DFT results

formula & space group & system & theory & remark & result \\
\hline
InAu2Sb & P-6m2 & (11-20) surface, 6.5 Å film & DFT (LDA) & doubtful & density of states within about 0.2 eV of the Fermi level 0.593 states/eV per atom \\
cubic K$_{2}$SBr$_{6}$ & Fm$\bar{3}$m & - & DFT-HSE06 & - & density 3.452 g/cm³; mean distance to the nearest neighbour 2.744 Å; lattice constant a 10.43 Å; mean distance from Br to its nearest neighbour 2.474 Å \\
monoclinic MgPb$_{4}$Se$_{5}$ & C2/m & $\mathrm{Ga_{Pb}}$ (site 1 of 2), substitution level 1/12 & TASK & - & largest spin moment on one atom 0.360 μB \\
Li4BaAs2 & R-3m & Si substituting for As, 1 in 14 & DFT-PBEsol & doubtful: the moment doesn't fit the electron count, so bands are partly filled on this k-mesh & net spin moment of the cell 0.554 μB; largest spin moment on one atom 0.125 μB \\
Y2Ni6Al3Tl & C2/m & - & TM & - & calculated band gap 0.00 eV \\
(10$\bar{1}$0) hexagonal Sc$_{2}$FeCo$_{3}$ surface & P6$_{3}$/mmc & t$_{film}$ = 12.6 Å & DFT-HSE06 & - & calculated band gap 0.00 eV \\
orthorhombic At & Cmce & sheet, 1L & r2SCAN+D3(BJ) & - & ionization energy 5.93 eV \\
Ga4AlP2As3 & P1 & neutral P vacancy (next to 4 Ga), 30-atom cell & DFT (LDA) & - & calculated gap between filled and empty levels 0.000 eV \\
(10$\bar{1}$0) hexagonal YHg$_{3}$ surface & P6$_{3}$/mmc & t$_{film}$ = 11.3 Å & DFT-HSE06 & - & work function 3.55 eV \\
LaZnAl & C2/m & neutral C interstitial, 24-atom cell & r2SCAN+SOC & - & density of states within about 0.4 eV of the Fermi level 0.464 states/eV per atom \\
monoclinic La$_{4}$BiAs$_{2}$Se & P2/m & $\mathrm{Mn_{Bi}}$, substitution level 1/4 & DFT-r2SCAN & - & density of states within about 0.4 eV of the Fermi level 0.398 states/eV per atom; spin polarisation near the Fermi level -3.26 %; net spin moment of the cell 4.955 μB; largest spin moment on one atom 4.592 μB \\
HgGaTeI & - & sheet & r2SCAN+D4 & doubtful & ionization energy 5.72 eV \\
MnO2 & Pnnm & neutral O interstitial, 24-atom cell, O-rich & DFT-PBEsol & - & formation energy 3.12 eV \\
Ba2FeWO6 & Fm-3m & Bi substituting for Fe, 1 in 4 & DFT-PBEsol & - & substitution energy 2.74 eV \\
ZrSn3S5Se3 & P3m1 & neutral Se-on-Sn antisite (site 3 of 3), 36-atom cell & rev-vdW-DF2 & - & calculated widest gap near the Fermi level 0.804 eV; calculated gap between filled and empty levels 0.804 eV \\
Sn2HfSiO6 & R3 & neutral Sn interstitial, 40-atom cell, from the pure elements & MACE-MPA-0 (machine-learned potential) & doubtful: it includes the strain energy of another functional's geometry & formation energy 1.63 eV \\